Calculated properties

Brittle cleavage parallel to the (100) crystallographic plane of AlTi [P4/mmm] (L10 structure, cut between atomic planes 1.99 Å apart, with Ti and Al outermost on both sides) was studied in PBEsol on rescaled r2SCAN geometries (remark: not checked against measurements; may be of another magnetic state), where its relaxed work of separation (both faces together, in the 1×1 cell) equals 3.68 J/m², its rigid work of separation (both faces together, unrelaxed) equals 3.70 J/m² and its peak traction (in rigid separation, estimated at r2SCAN's peak opening) equals 22.3 GPa.
Within r2SCAN, Pd on Pb's site in tetragonal PbTiO3 [P4mm] is found to have a distance from the Pd atom to its nearest neighbour, O (charge +1) of 1.92 Å, a displacement of the Pd atom from the lattice site (charge +1) of 1.20 Å, a distance from the Pd atom to its nearest neighbour, O (charge 0) of 2.00 Å, a displacement of the Pd atom from the lattice site (charge 0) of 1.44 Å, a distance from the Pd atom to its nearest neighbour, O (charge -2) of 2.09 Å and a displacement of the Pd atom from the lattice site (charge -2) of 1.47 Å.
H diffusion along the (10-12)[1-210] symmetric tilt grain boundary in hcp Ru was studied in PBEsol (remark: the same calculation in r2SCAN missed its lab check), where its activation energy including any defect formation (along [1-210]) equals 0.33 eV, its activation energy including any defect formation (along [10-1-1]) equals 0.84 eV, its activation energy in the easiest direction minus the bulk's equals -0.25 eV and its activation energy in the easiest direction minus the bulk's, plus the segregation energy equals -0.36 eV.
Within HSE06 ΔSCF on r2SCAN+rVV10 geometries, a Si atom (in Cl2Si; bonded to 2 Cl, and to O and Si of the surface) of reacted SiCl2 (turned into Cl2HOSi (with OH from the slab, on Si)) on Si(100)-(2×1), with one OH and one H on each dimer, and every OH on the same side of the row (coverage 0.85 per nm²) (remark: its lab check passed, but had no case like this; the surface is metastable, as it has a lower form; other products may be lower) is found to have a core-level Si 2p3/2 binding energy (from the vacuum level of the adsorbate-free surface, calibrated to one measured line) of 106.61 eV and a core-level Si 2p3/2 binding-energy shift (relative to the substrate's own line) of 2.93 eV.
Within ωB97M-V/SMD//B3LYP-D4, Ti–N bond cleavage in TiF3-NH2 (a cluster model of an oxidized titanium nitride surface) by HF2⁻ in aqueous solution (3 further explicit waters, etchant at 1 mol/L, a path on which the metal first binds the new group) (remark: this method missed its lab check; another path, with a much lower barrier, may be taken instead; the metal has fewer neighbors than in many solids, so may react far more easily than its film; the metal may hold too few waters; ωB97M-V's barriers on metals are below measured ones) is found to have a gas-phase electronic part of the Gibbs energy barrier at 25 °C of -4.8 kJ/mol, a continuum solvation part of the Gibbs energy barrier at 25 °C of 54.7 kJ/mol, a zero-point part of the Gibbs energy barrier at 25 °C of -4.5 kJ/mol, a thermal enthalpy part of the Gibbs energy barrier at 25 °C of 0.1 kJ/mol and an entropic (-TΔS) part of the Gibbs energy barrier at 25 °C of -0.1 kJ/mol.
The band of the O-H stretch of hydrogen-bonded OH bonded to Si (the 3rd highest in wavenumber of 3 such; one mode per cell) at the reacting site after the step O-H* + Hf(NMe2)4 → O-Hf(NMe2)3* + HNMe2 on (0001) face of 4H-SiC with each surface silicon capped by a single OH group (1.0 nm² cell) was studied in rev-vdW-DF2 (remark: not checked against measurements; an idealized termination; the product may have lower forms), where its infrared intensity (per cell, field normal to the surface) equals 620 km/mol.
a shorted capacitor of polar (Pca21) Hf0.5Zr0.5O2 (001) on Ti-ended TiN(111) and under Au(111) (8 cation planes thick, ordered alloy, rock-salt TiN and fcc Au strained to fit the film, abrupt single-domain model, polarization counted from cubic fluorite) was studied in LDA on r2SCAN+rVV10 geometries (remark: not checked against measurements; an electrode reconstructed), where its difference between the polarities in the two interfaces' mean electron barrier (polarized up minus down) equals 0.88 eV and its energy difference between the polarities (polarized up minus down) equals -1.80 J/m².
Within r2SCAN, RhSi [P213] (B20 structure, in tension along [111], other stresses relaxed) is found to have a lowest phonon frequency (over a small supercell's wavevectors without the translations, negative if imaginary, at 12.5% tensile strain) of 1.68 THz.
Within LAK on r2SCAN+rVV10 geometries, 2H-MoS2 (P63/mmc) with a substitutional F_S density of 3.7×10²⁰ cm⁻³ (1% of the S sublattice) (bulk layered crystal, periodic array of neutral dopants, at the undoped r2SCAN+rVV10 lattice, site symmetry m, no spin-orbit coupling) (remark: not checked against measurements; another form is close in energy, and other methods may prefer it) is found to have a shift of the valence band edge on doping (aligned at the host's cores) of -0.006 eV, a spectral weight kept by the valence band edge of 98 %, a share of the valence band edge on F of 0.1 %, a spin splitting of the valence band edge (minority minus majority) of 0.010 eV, a shift of the conduction band edge on doping (aligned at the host's cores) of -0.010 eV and a spectral weight kept by the conduction band edge of 88 %.
gaseous CoO(CH2CHCH2)(CO)2 was studied in PW6B95-D3(BJ)//ωB97X-D3(BJ) (remark: the singlet is spin-contaminated, so the true gap may be twice this; a species has a lower, rearranged form), where its energy of the singlet relative to the triplet equals 28.6 kJ/mol.
The point defect Ag(i) in zinc-blende AlSb was studied in r2SCAN+rVV10 (remark: this charge state isn't settled), where its Bader charge of the Ag atom (defect charge +1) equals -0.08 e.
Within r2SCAN, Ge on Ga's site with added H near the interface of SiO2 on the polar faces of GaN (3.2 Å into the GaN from interface 1, the Ga face, (0001), of GaN against SiO2) (remark: one site in one model; shallow levels aren't counted) is found to have a stable charge with the Fermi level at the VBM of GaN of 2 e and a stable charge with the Fermi level at the CBM of GaN of 1 e.
An F atom (bonded to Si) of intact adsorbed SiF2 on bare (0001) surface of α-Al2O3 (coverage 0.73 per nm²) was studied in PBEsol ΔSCF on r2SCAN+rVV10 geometries (remark: not checked against measurements; partly dissociated, with a bond stretched by over 18%; at best metastable, as a reacted form is lower), where its core-level F 1s binding-energy shift (relative to F bonded to Si in gaseous SiF2) equals -2.39 eV.
Y diffusing by the vacancy mechanism in Nb [Im-3m] (on Nb's site, paired with a vacancy of Nb) was studied in r2SCAN (remark: this method missed its lab check on differences between solutes), where its activation energy of diffusion with equilibrium vacancies equals 2.74 eV and its activation energy of diffusion at a fixed vacancy concentration equals -0.05 eV.
Within DD-PBE0 on HSE06 geometries, the point defect Os(Ga) in β-Ga2O3 [C2/m] (charge +2, spin 3/2, on the Ga site with 6 O at a mean 2.00 Å, about Cs symmetry, nucleus: Ga with 6 O at 1.90 to 2.19 Å, 3.14 Å from the atom with the most spin, mean of 2 alike) is found to have a net spin on the atom (in its Voronoi cell) of 0.010 electrons.
MoO2Cl2 on clean F-43m ZnS(110) (coverage 0.82 per nm², intact) was studied in HSE06-D3//r2SCAN+rVV10 (remark: the same calculation in r2SCAN+rVV10 missed its lab check), where its adsorption energy (negative if bound) equals -1.33 eV.
Within r2SCAN on HSE06 geometries, an Al(Si)-Ti(Hf) pair in hafnon (HfSiO4) (charge 0, spin 1/2, about Cs symmetry, nucleus: O with 1 Si at 1.63 Å and 2 Hf at 2.11 to 2.29 Å, 2.85 Å from the atom with the most spin, mean of 2 alike) (remark: in a test radical the isotropic part was over 25% off the all-electron value) is found to have an isotropic ¹⁷O hyperfine coupling a of -3.93 MHz and an axial ¹⁷O hyperfine coupling b (A∥ = a + 2b) of -4.66 MHz.
The point defect P(La) in cubic La2O3 (on the 8a site with 6 O neighbours at a mean 2.45 Å) was studied in G₀W₀@r2SCAN + r2SCAN relaxation energies (remark: r2SCAN misplaces the host's 4f levels; the host's gap may be too narrow; not converged with the cell's size; not checked against measurements), where its transition level above valence band (+2/0) equals 3.53 eV.
one Cs atom on free-standing monolayer h-BN with a six-atom hole (one ring) was studied in RPBE on r2SCAN+rVV10 geometries (remark: not checked against measurements; leaving the opening costs more), where its barrier to pass through the sheet from where it lands equals 0.41 eV.
Within ωB97M-V//ωB97X-D3(BJ) (ωB97X-V for some structures), the gas-phase oxidative addition Ru(cymene) + CH3OH → RuH(cymene)(CH3O) (cymene: p-cymene) (remark: this method missed its lab check on activation energies) is found to have an activation enthalpy at 298 K (from separated reactants, singlet path) of -7.1 kJ/mol.
Within r2SCAN with semicore states, an O atom (bonded to 3 Ga at 1.87 to 2.00 Å) in amorphous indium-gallium oxide (1:5 In:Ga) (defect-free, quenched sample 3) (remark: such values missed their lab check; a learned potential made the glass) is found to have a quadrupole coupling C_Q of ¹⁷O of 5.17 MHz.
Within HSE06, defect complex of an oxygen vacancy and an added fluorine atom near the a-ZrO2/a-Al2O3 heterointerface (5.2 Å into the amorphous Al2O3 from interface 1) (remark: one site in one model) is found to have a net spin moment (charge state +1) of 0.00 μB, a length of the F atom's shortest bond, to Al (charge state +1) of 1.822 Å and an intrinsic atomic orbital (IAO) charge of the F atom (charge state +1) of -0.44 e.
The point defect N(Se) in ordered ZnSe0.25S0.75 [P-43m] (an ordered alloy) was studied in HSE06 (remark: a lower state may be missing; a charge may not be stable; a further charge may be stable; not checked against measurements), where its highest stable charge equals 1 e.
CdTe [F-43m] (in compression along [100], other stresses relaxed) was studied in r2SCAN, where its lowest phonon frequency (over a small supercell's wavevectors without the translations, negative if imaginary, at 20% compressive strain) equals 0.63 THz, its lowest phonon frequency (over a small supercell's wavevectors without the translations, negative if imaginary, at 26% compressive strain) equals 0.34 THz and its lowest phonon frequency (over a small supercell's wavevectors without the translations, negative if imaginary, at 28% compressive strain) equals 0.13 THz.
EtCpH adsorbed on Al-terminated NiAl(100) (EtCpH: 1-ethylcyclopentadiene) was studied in RPBE//rev-vdW-DF2 (remark: the same calculation in rev-vdW-DF2 missed its lab check on binding energies), where its harmonic free energy of adsorption at 10 Pa (200 °C) equals 0.15 eV, its harmonic free energy of adsorption at 10 Pa (300 °C) equals 0.46 eV and its harmonic free energy of adsorption at 10 Pa (400 °C) equals 0.77 eV.
hexagonal SiC (4H, P6₃mc) containing 7.6×10²⁰ Te atoms/cm³ in place of 1.56% of the C atoms (periodic array of neutral dopants, site beside 4 Si (hexagonal), at the undoped r2SCAN lattice, site symmetry m, no spin-orbit coupling) was studied in HSE06 on r2SCAN geometries (remark: not checked against measurements), where its calculated band gap of the undoped host equals 3.136 eV.
Within HSE06 on r2SCAN geometries, an O atom (bonded to 3 In; 2.69 Å from the defect) at interstitial H (charge -1; as H on metal; nearest metals Zn at 1.7 Å, In at 2.2 Å, In at 2.4 Å, Zn at 3.1 Å and In at 3.1 Å) in amorphous indium-zinc oxide (5:1 In:Zn) (remark: such values missed their lab check; a learned potential made the glass; usually not the lowest form at this charge; includes a lasting rearrangement of the glass) is found to have a quadrupole coupling C_Q of ¹⁷O of 5.76 MHz.
The etch step (*GeH)(*Si)2SiH + Cl2(g) → (*Si)2SiHCl + *GeHCl (Cl2 breaking the Si-Ge dimer bond) on (100)-oriented Si0.5Ge0.5 with a 2×1 surface whose dimer atoms each carry one H (at the Si that starts bonded to H at 1.49, Si at 2.35, Si at 2.36 and Ge at 2.46 Å, whose 2.46 Å bond breaks, 1.22 nm² cell) was studied in r2SCAN+rVV10 (remark: not checked against measurements; one random arrangement of the alloy; the molecule's second half may instead land elsewhere or escape), where its reaction energy (from the separated reactants to the product) equals -3.25 eV.
Within PBEsol, the band of the wag of CH2 bonded to C and N (mixed with the umbrella of CH3 bonded to C; 2 modes per cell) at the reacting site before the step O-H* + (O)2Hf(NEtMe)2* → (O)3Hf(NEtMe)* + HNEtMe (earlier: Hf(NEtMe)4 binds at O-H and loses NEtMe as HNEtMe, then the grafted group loses NEtMe as HNEtMe to another O-H) on amorphous SiO2 surface carrying 4.1 × 10¹⁴ OH/cm² (1.5 nm² cell) (remark: not checked against measurements; one small patch, and a learned potential made the glass; rough, from few k-points) is found to have an infrared intensity (per cell, summed over both in-plane directions) of 64 km/mol.
Within PBEsol ΔSCF on r2SCAN+rVV10 geometries, a surface F atom (bonded to Hf, and to Al of the adsorbate; 0.1 Å above the adsorbate-free surface's top heavy atom) beside intact adsorbed AlEt3 on fluorinated monoclinic HfO2(-111) surface (18.3 F/nm²) (coverage 0.76 per nm²) (remark: its lab check passed, but had no case like this; the surface is metastable, as it has a lower form; partly dissociated, with a bond stretched by over 18%; a bond of the surface opens) is found to have a core-level F 1s binding energy (from the vacuum level of the adsorbate-free surface, calibrated to one measured line) of 692.92 eV.
Within rev-vdW-DF2//r2SCAN+rVV10, the reaction Si2H6(g) → SiH3* + SiH3* (dissociative adsorption; SiH3 goes to the In atom and SiH3 to the As atom) at two bonded surface atoms (bare In and bare As) on clean InAs (110) (1.57 nm² cell) (remark: r2SCAN+rVV10 missed its lab check on barriers) is found to have an activation barrier (from the adsorbed state) of 1.42 eV, a transition-state energy (relative to the separated reactants) of 0.95 eV, a reverse barrier of 1.72 eV and an overall barrier (largest rise from any state to a later one) of 1.42 eV.
a freestanding WS2 monolayer with adsorbed H2 (coverage 0.72 per nm², intact) was studied in rev-vdW-DF2//r2SCAN+rVV10 (remark: not checked against measurements), where its adsorption energy (negative if bound) equals -0.04 eV.